Ca and Zr co-doped wurtzite GaN (16.7% and 16.7% of cation sites, respectively) ((0001) thin film under 0% biaxial strain, one quasirandom Ga₃₂Ca₈Zr₈N₄₈ supercell) was studied in r2SCAN+rVV10 (remark: not checked against measurements), where its static permittivity perpendicular to c (at fixed strain) equals 11.59 and its static permittivity along c (at fixed strain) equals 14.35.
Sr and Sn co-doped wurtzite GaN (8.33% and 8.33% of cation sites, respectively) (fully relaxed, single Ga₄₀Sr₄Sn₄N₄₈ SQS) was studied in DFT-HSE06 (remark: not checked against measurements), where its static permittivity perpendicular to c (at fixed strain) equals 10.23 and its static permittivity along c (at fixed strain) equals 11.56.
Cd-substituted wurtzite ZnS (4.17% cation-site substitution) (fully relaxed, single Zn₄₆Cd₂S₄₈ SQS) was studied in r2SCAN+rVV10 (remark: not checked against measurements), where its static permittivity perpendicular to c (at fixed strain) equals 8.20, its static permittivity along c (at fixed strain) equals 8.68, its optical permittivity perpendicular to c equals 5.40 and its optical permittivity along c equals 5.51.
Li and Y co-doped wurtzite ZnO (8.33% and 8.33% of cation sites, respectively) (fully relaxed, single Zn₄₀Li₄Y₄O₄₈ SQS) was studied in DFT (LDA) (remark: not checked against measurements), where its static permittivity perpendicular to c (at fixed strain) equals 9.51 and its static permittivity along c (at fixed strain) equals 11.83.
Within DFT (LDA), ZnO (wurtzite), Ga content 12.5% of cation sites, compensating cation vacancies 6.25% of cation sites (fully relaxed, single Zn₃₉Ga₆O₄₈ SQS) (remark: not checked against measurements) is found to have a static permittivity perpendicular to c (at fixed strain) of 9.06 and a static permittivity along c (at fixed strain) of 10.24.
Within r2SCAN+rVV10, ZnO (wurtzite), Sc content 8.33% of cation sites, compensating cation vacancies 4.17% of cation sites (fully relaxed, single Zn₄₂Sc₄O₄₈ SQS) (remark: not checked against measurements) is found to have a static permittivity perpendicular to c (at fixed strain) of 8.49 and a static permittivity along c (at fixed strain) of 12.41.
Within DFT-HSE06, P-doped wurtzite GaN (8.33% anion substitution) (fully relaxed Ga₄₈P₄N₄₄ supercell) (remark: not checked against measurements) is found to have a static permittivity perpendicular to c (at fixed strain) of 9.82 and a static permittivity along c (at fixed strain) of 11.09.
Mg-substituted wurtzite ZnS (50% cation-site substitution) (fully relaxed, single Zn₂₄Mg₂₄S₄₈ SQS) was studied in DFT-HSE06 (remark: not checked against measurements), where its static permittivity perpendicular to c (at fixed strain) equals 7.20, its static permittivity along c (at fixed strain) equals 7.70, its optical permittivity perpendicular to c equals 4.35 and its optical permittivity along c equals 4.43.